We ran r2SCAN+SOC on Heusler FeCo2Ga and found that its density of states within about 0.2 eV of the Fermi level is 0.393 states/eV per atom, its largest spin moment on one atom is 2.920 μB and its largest orbital moment on one atom, in size is 0.041 μB.